DFT (PBEsol) predicts that the HfN(10-10) surface (P6_3/mmc, hexagonal) (10.8 Å film) has a surface energy per unit area of 2.4 J/m^2.

DFT (r2SCAN) gives the Sr8Ca(110) surface (I4/mmm, tetragonal) (17.6 Å film) a surface energy per unit area of 0.4 J/m^2.

PET-OMAD-S (machine-learned potential) gives the Ca5PdAu4(110) surface (P4/mmm, tetragonal) (5.0 Å film) a surface energy per unit area of 0.6 J/m^2.

SevenNet-l3i5 (machine-learned potential) gives the SrLaGaO4(100) surface (I4mm, tetragonal) (3.8 Å film) a surface energy per unit area of 0.8 J/m^2.

PET-MAD-S 1.6 (machine-learned potential) gives the (100) surface of La5PSe4 (I4/mmm) (8.5 Å film) a surface energy per unit area of 1.1 J/m^2.

hybrid DFT (HSE06) gives the Ag4CuIn3(11-20) surface (P3m1, trigonal) (7.7 Å film) (remark: doubtful: it includes the strain energy of another functional's geometry) a surface energy per unit area of 0.6 J/m^2.

MS1 predicts that the VPt7(100) surface (I4/mmm, tetragonal) (9.7 Å film) (remark: doubtful: it includes the strain energy of another functional's geometry) has a surface energy per unit area of 2.4 J/m^2.

DFT (r2SCAN) gives the LuZn2(110) surface (Imma, orthorhombic) (9.1 Å film) a surface energy per unit area of 1.6 J/m^2.

DFT (r2SCAN) predicts that the (100) surface of ThCo2P2 (P4/nmm) (8.0 Å film) (remark: doubtful: it includes the strain energy of another functional's geometry) has a surface energy per unit area of 1.6 J/m^2.

DFT (r2SCAN) predicts that the La3GaO(110) surface (P4/mmm, tetragonal) (5.3 Å film) has a surface energy per unit area of 0.7 J/m^2.

DFT (PBEsol) predicts that the NaTlO2(101) surface (I4_1/amd, tetragonal) (4.3 Å film) has a surface energy per unit area of 0.5 J/m^2.

MACE-MPA-0 (machine-learned potential) predicts that the Ca3YHf2As6(010) surface (C2/m, monoclinic) (11.9 Å film) has a surface energy per unit area of 1.0 J/m^2.

DFT (PBEsol) predicts that the Ti2NbSn(110) surface (Ama2, orthorhombic) (6.4 Å film) has a surface energy per unit area of 1.9 J/m^2.

DFT (PBEsol) predicts that the ordered In0.5Ga0.5P0.75As0.25(010) surface (Cm, monoclinic) (10.1 Å film) has a surface energy per unit area of 0.6 J/m^2.

r2SCAN+D3(BJ) predicts that the (010) surface of In4GaPSb4 (Cm) (8.9 Å film) has a surface energy per unit area of 0.6 J/m^2.

DFT (r2SCAN) predicts that the Pt2PdSi4(10-11) surface (R-3m, rhombohedral) (9.9 Å film) has a surface energy per unit area of 1.1 J/m^2.

DFT (PBEsol) predicts that the Pb4SnS2Se3(11-20) surface (R-3m, rhombohedral) (8.5 Å film) has a surface energy per unit area of 0.3 J/m^2.

r2SCAN+rVV10 predicts that the LiFeO3(100) surface (Pnna, orthorhombic) (7.1 Å film) (remark: not the ground state; doubtful: it includes the strain energy of another functional's geometry) has a surface energy per unit area of 1.4 J/m^2.

hybrid DFT (HSE06) gives the Sc5SnTe5(100) surface (C2/m, monoclinic) (6.1 Å film) (remark: doubtful: it includes the strain energy of another functional's geometry) a surface energy per unit area of 1.1 J/m^2.

DFT (r2SCAN) gives the In8Al(100) surface (I4/mmm, tetragonal) (10.1 Å film) a surface energy per unit area of 0.4 J/m^2.

hybrid DFT (HSE06) predicts that the In2GaP2Sb(010) surface (Cm, monoclinic) (6.3 Å film) has a surface energy per unit area of 0.6 J/m^2.

MACE-MPA-0 (machine-learned potential) gives the mu-phase Ta7Fe6(10-11) surface (4.2 Å film) a surface energy per unit area of 2.8 J/m^2.

rev-vdW-DF2 gives the MgHfZn(100) surface (P4/nmm, tetragonal) (4.8 Å film) (remark: doubtful: it includes the strain energy of another functional's geometry) a surface energy per unit area of 1.5 J/m^2.

hybrid DFT (HSE06) gives the Hf2Te3(100) surface (P2_1/m, monoclinic) (13.9 Å film) (remark: doubtful: it includes the strain energy of another functional's geometry) a surface energy per unit area of 0.5 J/m^2.